According to Meep, on PBEsol, Zr$_{4}$Zn$_{2}$O in C2/m, #12 (gap: HSE06) has a mask's best-focus shift between two pitches of 7.3 nm and an image contrast of the mask's dense lines of 95.8 %.
At the r2SCAN+DMFT at 600 K with J = 0.3 eV and a fixed double counting level, α′-FeCo (j: 0.3, double counting: fixed, bands: r2scan, kelvin: 600, wavelength: 5000) shows a PM-phase bandgap E$_{g}$ in the DMFT calculation of optical spectra of 0.0 eV, a reflectance at a wavelength of 5000 nm from dynamical mean-field theory of 93 %, a DMFT absorption coefficient at 5000 nm of 51.7 per μm, a ratio of DMFT to DFT optical spectral weight up to 0.5 eV of 81 %, a DMFT solar absorptance of a flat metal surface of 26 % and a T$_{vis}$ of a 10 nm metal film from DMFT of 17 %. In experiments on FeCo (phase not stated), the band gap is 0 eV (metallic, no gap).
At the r²SCAN level, tau-boride Mo$_{2}$Co$_{21}$B$_{6}$ shows a magnetic moment of 0.9 μB/atom.
According to r2SCAN, from the optical spectrum, Bi$_{6}$TaO$_{12}$ in R-3, #148 has an intraband plasma frequency of 1.47 eV.